1. orthorhombic disilicon dinitride oxide in Cmc2$_1$, migration of the Ge interstitial, orthorhombic, 2+ charge state: DFT (r2SCAN) migration energy along [0 0 1] 0.69 eV